Calculated properties

| compound | system | functional | mean density of states in a window of roughly ±0.4 eV centred on E_F [states/eV per atom] |
|---|---|---|---|
| infinite-layer CaCuO₂ | neutral Ca vacancy defect (Vac(Ca)), 32-atom cell | vdW-DF2 | 0.312 |